Simulation summary

[GGA-PBEsol] A15 trichromium silicide, neutral antisite Si on the Cr sublattice (Si_Cr), 32-atom cell, Si-rich: E_form = 0.3 eV
[LDA] InAlNSb [R3m], neutral Al-on-Sb antisite, 28-atom cell, from the pure elements: E_form = 0.4 eV
[GGA-PBE] HgZn2SeTe2 [P3m1], neutral antisite Te on the Hg sublattice (Te_Hg), 24-atom cell, from the pure elements (remark: doubtful: it includes the strain energy of another functional's geometry): E_form = 2.0 eV
[GGA-PBEsol] MoSi3C4 [P3m1], neutral Si vacancy (site 1 of 3), 32-atom cell, from the pure elements: E_form = 5.3 eV
[MACE-MPA-0 (machine-learned potential)] A-type yttrium oxide [P-3m1], neutral O monovacancy (V_O) (6-fold site), 30-atom cell, Y-rich: E_form = 0.0 eV
[GGA-PBEsol] TaMo2CrN4 [P3m1], neutral Ta-on-Cr antisite, 32-atom cell, from the pure elements (remark: doubtful): E_form = -0.9 eV
[GGA-PBE] alpha-Si3N4 [P31c], neutral Si vacancy (site 2 of 2), 28-atom cell, N-rich (remark: doubtful: it includes the strain energy of another functional's geometry): E_form = 8.8 eV
[PET-MAD-S 1.6 (machine-learned potential)] Nb2MoSi6 [C222], neutral Si vacancy (next to 3 Mo, 2 Nb and 9 Si), 36-atom cell, from the pure elements: E_form = 1.4 eV
[PBEsol+D3] CsAsSe2 [P21/c], neutral Se monovacancy (V_Se) (site 4 of 4), 32-atom cell, from the pure elements (remark: doubtful: it includes the strain energy of another functional's geometry): E_form = 1.2 eV
[PET-OMat-S (machine-learned potential)] Cu2InAlO4 [P-3m1], neutral Al-on-Cu antisite, 32-atom cell, from the pure elements: E_form = -0.6 eV
[PBE+D3(BJ)] Ga3Al3AsSb5 [P1], neutral Al monovacancy (V_Al) (site 3 of 3), 24-atom cell, from the pure elements (remark: doubtful: it includes the strain energy of another functional's geometry): E_form = 1.5 eV
[GGA-PBEsol] MgNiH2 [P4/mmm], neutral Ni monovacancy (V_Ni), under +1% of biaxial strain in the (001) plane (on the ordered crystal's own axes), 32-atom cell, from the pure elements: E_form = 0.4 eV